Computed values

Compound, Space group, System, Theory, Remark, Result
(1 0 0) ordered GaP0.5As0.5 surface, Pmn2_1, thickness t = 7.9 Å, GGA-PBE, -, average distance from each atom to its closest neighbor 2.376 Å; height difference between the highest and lowest nuclei in the film 6.553 Å; shortest interatomic distance d_min 2.324 Å
(1 1 1) cubic argentous oxide surface, -, thickness t = 8.2 Å, GGA-PBEsol, -, average distance from each atom to its closest neighbor 2.045 Å; height difference between the highest and lowest nuclei in the film 6.749 Å; shortest interatomic distance d_min 2.017 Å
titanium iridium nickel germanide Ti2IrNiGe2, Pmn2_1, "(1 0 0) surface, thickness t = 5.8 Å", GGA-PBE, -, average distance from each atom to its closest neighbor 2.472 Å; height difference between the highest and lowest nuclei in the film 5.025 Å; shortest interatomic distance d_min 2.408 Å
PbGe3S4, -, isolated sheet, LDA, -, average distance from each atom to its closest neighbor 2.414 Å; vertical distance between the top and bottom atoms 2.885 Å; cell parameter a 5.471 Å; average bond length from Pb to its 5 closest atoms 2.772 Å; average bond length from Ge to its 5 closest atoms 2.654 Å
(0 1 0) magnesium metavanadate surface, C2/m, thickness t = 6.9 Å, r²SCAN, -, average distance from each atom to its closest neighbor 1.718 Å; height difference between the highest and lowest nuclei in the film 5.844 Å; shortest interatomic distance d_min 1.632 Å
Ge3Si3P4As2, Cm, "isolated sheet, 1 monolayer", PBE+D3(BJ), -, average distance from each atom to its closest neighbor 2.323 Å; vertical distance between the top and bottom atoms 4.993 Å; cell parameter a 3.615 Å; unit-cell edge length b 20.95 Å
lanthanum silver copper silicide La2AgCuSi2, P-6m2, "(11-20) surface, thickness t = 6.4 Å", GGA-PBEsol, -, average distance from each atom to its closest neighbor 2.609 Å; height difference between the highest and lowest nuclei in the film 4.602 Å; shortest interatomic distance d_min 2.327 Å
(0 1 0) lanthanum yttriate surface, C2/m, thickness t = 5.7 Å, GGA-PBEsol, -, average distance from each atom to its closest neighbor 2.225 Å; height difference between the highest and lowest nuclei in the film 4.042 Å; shortest interatomic distance d_min 2.080 Å
platinum palladium silicide PtPdSi2, Pmn2_1, "(1 0 0) surface, thickness t = 7.1 Å", GGA-PBEsol, -, average distance from each atom to its closest neighbor 2.376 Å; height difference between the highest and lowest nuclei in the film 5.260 Å; shortest interatomic distance d_min 2.342 Å
(1 1 0) intermetallic BaMg2Tl surface, Fm-3m, thickness t = 8.1 Å, GGA-PBEsol, -, average distance from each atom to its closest neighbor 3.247 Å; height difference between the highest and lowest nuclei in the film 6.165 Å; shortest interatomic distance d_min 3.175 Å
(0 1 0) ordered CuCl0.5Br0.5 surface, Pmc2_1, thickness t = 19.8 Å, GGA-PBEsol, -, average distance from each atom to its closest neighbor 2.310 Å; height difference between the highest and lowest nuclei in the film 18.04 Å; shortest interatomic distance d_min 2.248 Å
(10-10) intermetallic Ir3CuCo2Al6 surface, P-3m1, thickness t = 7.3 Å, GGA-PBE, -, average distance from each atom to its closest neighbor 2.477 Å; height difference between the highest and lowest nuclei in the film 6.437 Å; shortest interatomic distance d_min 2.395 Å
Ga4AlP5, I-4, "(100) surface, 17.4 Å film", GGA-PBE, -, average distance from each atom to its closest neighbor 2.380 Å; height difference between the highest and lowest nuclei in the film 17.66 Å; shortest interatomic distance d_min 2.286 Å
(1 1 0) elemental iron surface, Fm-3m, thickness t = 4.8 Å, GGA-PBEsol, doubtful, average distance from each atom to its closest neighbor 2.302 Å; height difference between the highest and lowest nuclei in the film 3.300 Å; shortest interatomic distance d_min 2.302 Å
(0 1 0) Ti2N2O surface, Cc, thickness t = 10.3 Å, GGA-PBE, -, average distance from each atom to its closest neighbor 1.885 Å; height difference between the highest and lowest nuclei in the film 9.557 Å; shortest interatomic distance d_min 1.829 Å
(11-20) wurtzite magnesia surface, -, thickness t = 6.6 Å, GGA-PBEsol, -, average distance from each atom to its closest neighbor 1.922 Å; height difference between the highest and lowest nuclei in the film 4.917 Å; shortest interatomic distance d_min 1.902 Å
Ti, -, "(10-10) film, about 13 Å thick, with Ta for the outermost Ti", GGA-PBE, -, average distance from each atom to its closest neighbor 2.810 Å; vertical distance between the top and bottom atoms 10.49 Å; minimum distance d_min from a substitution site to any atom in the rest of the slab 2.773 Å
(10-10) intermetallic AuZnGa surface, P-62m, thickness t = 6.3 Å, r²SCAN, -, average distance from each atom to its closest neighbor 2.600 Å; height difference between the highest and lowest nuclei in the film 4.557 Å; shortest interatomic distance d_min 2.572 Å
nickel monoarsenide, -, "(11-20) slab, ca. 7 Å thick, outermost nickel exchanged for cobalt", GGA-PBEsol, -, average distance from each atom to its closest neighbor 2.295 Å; vertical distance between the top and bottom atoms 5.722 Å; minimum distance d_min from a substitution site to any atom in the rest of the slab 2.235 Å
(1 1 0) intermetallic FeCu surface, P4/mmm, thickness t = 8.7 Å, GGA-PBEsol, -, average distance from each atom to its closest neighbor 2.438 Å; height difference between the highest and lowest nuclei in the film 6.931 Å; shortest interatomic distance d_min 2.403 Å
(1 1 0) ordered Ta0.5Nb0.5Ru surface, P4/mmm, thickness t = 8.7 Å, GGA-PBE, -, average distance from each atom to its closest neighbor 2.651 Å; height difference between the highest and lowest nuclei in the film 6.713 Å; shortest interatomic distance d_min 2.573 Å
GaB2As3, Imm2, "(100) surface, 3.6 Å film", r²SCAN, -, average distance from each atom to its closest neighbor 2.060 Å; height difference between the highest and lowest nuclei in the film 2.123 Å; shortest interatomic distance d_min 1.991 Å
ScGeBiTe4, R3m, "isolated sheet, 1 monolayer", r2SCAN+rVV10, -, average distance from each atom to its closest neighbor 2.954 Å; vertical distance between the top and bottom atoms 10.68 Å; cell parameter a 4.244 Å
(11-20) WC-type tantalum mononitride surface, -, thickness t = 8.8 Å, GGA-PBEsol, -, average distance from each atom to its closest neighbor 2.143 Å; height difference between the highest and lowest nuclei in the film 7.138 Å; shortest interatomic distance d_min 2.048 Å